Simulation summary

crystal & system & theory & remark & G$_{rel}$ of the 3rd intermediate (adduct, T = 25 °C, zero at isolated reactants) [kJ/mol] & G(TS4) − G(separated reactants) for Si-O cleavage at 25 °C [kJ/mol] & ΔG$_{PC}$ relative to isolated reactants (T = 25 °C) [kJ/mol] \\
\hline
Si–O scission by 2 HF(aq) in the SiF$_{3}$-OSi(OH)$_{3}$ cluster representing SiO$_{2}$ & with 3 extra water molecules treated explicitly, 1 mol L⁻¹ preassembled etchant, via an associative pathway & r2SCAN-D4/SMD//B3LYP-D4 & this method missed its lab check & -15.6 & -4.9 & -18.4 \\